DFT results

compound; case; theory; remark; nuclear quadrupole coupling constant C_Q of ¹⁷O [MHz]; η (EFG)
melt-quenched amorphous InGaZnO4 (quench rate 270 K/ps); "O atom (bonded to 2 In and 1 Ga; 3.66 Å from the defect) at an O vacancy (charge 0; the missing O was bonded to 2 In and 1 Ga; nearest metals In at 1.7 Å, In at 1.8 Å, Ga at 2.4 Å, Ga at 3.5 Å and In at 3.7 Å)"; DFT-r2SCAN; "such values missed their lab check; a learned potential made the glass; includes a lasting rearrangement of the glass"; 5.15; 0.50